Calculations on Ruddlesden–Popper Ba$_{3}$Sn$_{2}$O$_{7}$ with r2SCAN yield a theoretical density of 6.82 g/cc, a decomposition energy (negative if stable) of -1 meV atom⁻¹ and a cohesive energy of the solid of 5.26 eV per atom. With LDA, we obtain for Al4 Ni1 Y1 (Cmcm) a theoretical density of 4.31 g/cc and a density of states at the Fermi level of 0.35 per eV per atom. With r2SCAN, we obtain for H1 O1 Rb1 (P4/nmm) a theoretical density of 3.60 g/cc, a decomposition energy (negative if stable) of 40 meV atom⁻¹ and a cohesive energy of the solid of 3.34 eV per atom. As measured, H1 O1 Rb1 (P21/m) has a density of 3.203 g/cm³ (284 K). Calculations on PaNiSn (F-43m) with r2SCAN yield a theoretical density of 10.35 g/cc, a decomposition energy (negative if stable) of 21 meV atom⁻¹, a cohesive energy of the solid of 5.23 eV per atom and a density of states at the Fermi level of 0.64 per eV per atom. With r2SCAN, we obtain for Cu1 Hf1 Li1 Se3 (Cmc2$_{1}$) a theoretical density of 6.28 g/cc, a decomposition energy (negative if stable) of 24 meV atom⁻¹ and a cohesive energy of the solid of 4.41 eV per atom. Calculations on CsTiOF3 (P-62m) with r2SCAN+rVV10 yield a theoretical density of 4.25 g/cc, a decomposition energy (negative if stable) of 76 meV atom⁻¹ and a cohesive energy of the solid of 5.34 eV per atom. Calculations on Cl2 H1 Na1 (Pnnm) with r2SCAN yield a theoretical density of 1.90 g/cc, a decomposition energy (negative if stable) of 5 meV atom⁻¹ and a cohesive energy of the solid of 2.84 eV per atom. Calculations on As1 Be1 Pd1 (F$\bar{4}$3m) with r2SCAN yield a theoretical density of 7.37 g/cc, a decomposition energy (negative if stable) of 248 meV atom⁻¹, a cohesive energy of the solid of 3.78 eV per atom and a density of states at the Fermi level of 0.34 per eV per atom. With PBE, we obtain for Ce1 Co1 Si2 (Cmcm) a theoretical density of 6.31 g/cc, a decomposition energy (negative if stable) of -23 meV atom⁻¹, a cohesive energy of the solid of 5.41 eV per atom and a density of states at the Fermi level of 0.89 per eV per atom. Calculations on Al1 Be4 C3 (R$\bar{3}$m) with r2SCAN yield a theoretical density of 2.77 g/cc, a decomposition energy (negative if stable) of 141 meV atom⁻¹, a cohesive energy of the solid of 5.33 eV per atom and a density of states at the Fermi level of 0.19 per eV per atom. With r2SCAN, we obtain for anti-ReO3 Cu$_{3}$N a theoretical density of 6.26 g/cc, a decomposition energy (negative if stable) of 242 meV atom⁻¹ and a cohesive energy of the solid of 3.88 eV per atom. Experiment gives it a density of 6.12 g/cm³ (cubic, calculated density). Calculations on As2 B1 K1 Na2 (I4/mmm) with r2SCAN+rVV10 yield a theoretical density of 2.48 g/cc, a decomposition energy (negative if stable) of 96 meV atom⁻¹ and a cohesive energy of the solid of 3.00 eV per atom. Calculations on As1 La1 Te4 (P4mm) (spin-restricted) with r2SCAN+D4 yield a theoretical density of 6.51 g/cc and a density of states at the Fermi level of 0.259 per eV per atom. With r2SCAN, we obtain for Ti2Ag (I4/mmm) a theoretical density of 6.60 g/cc, a decomposition energy (negative if stable) of -7 meV atom⁻¹, a cohesive energy of the solid of 4.12 eV per atom and a density of states at the Fermi level of 0.54 per eV per atom. Calculations on Ba1 H6 Na2 Sr1 (R3) with r2SCAN yield a theoretical density of 2.94 g/cc and a cohesive energy of the solid of 2.45 eV per atom. Calculations on Ca1 P2 Rh1 Ru1 (P4/nmm) with PBE yield a theoretical density of 6.30 g/cc, a cohesive energy of the solid of 5.21 eV per atom and a density of states at the Fermi level of 0.69 per eV per atom. Calculations on Pd1 Sr2 (R$\bar{3}$m) with r2SCAN yield a theoretical density of 3.97 g/cc, a cohesive energy of the solid of 2.98 eV per atom and a density of states at the Fermi level of 0.352 per eV per atom. Calculations on Bi1 Ga1 O3 (Pc) with r2SCAN yield a theoretical density of 7.07 g/cc, a decomposition energy (negative if stable) of 47 meV atom⁻¹ and a cohesive energy of the solid of 4.38 eV per atom. Calculations on Bi2 Li3 Pd2 (P$\bar{4}$m2) with r2SCAN yield a theoretical density of 8.16 g/cc, a decomposition energy (negative if stable) of 14 meV atom⁻¹, a cohesive energy of the solid of 3.00 eV per atom and a density of states at the Fermi level of 0.38 per eV per atom. With r2SCAN+rVV10, we obtain for Al1 As2 Ga1 (P$\bar{4}$m2) a theoretical density of 4.53 g/cc, a decomposition energy (negative if stable) of 2 meV atom⁻¹ and a cohesive energy of the solid of 3.75 eV per atom. Calculations on Na3Ca2SbO6 (C2/m) with r2SCAN yield a theoretical density of 3.92 g/cc, a decomposition energy (negative if stable) of 8 meV atom⁻¹ and a cohesive energy of the solid of 4.57 eV per atom. Calculations on In1 Pd1 Pr1 (P$\bar{6}$2m) with r2SCAN+rVV10 yield a theoretical density of 8.63 g/cc, a decomposition energy (negative if stable) of -50 meV atom⁻¹ and a density of states at the Fermi level of 0.89 per eV per atom. With PBEsol, we obtain for Ra2CuAsF2 (P63/mmc) a theoretical density of 7.42 g/cc. With r2SCAN, we obtain for N5 Nb2 Ta1 (Cmcm) a theoretical density of 7.06 g/cc, a decomposition energy (negative if stable) of -2 meV atom⁻¹ and a cohesive energy of the solid of 6.74 eV per atom.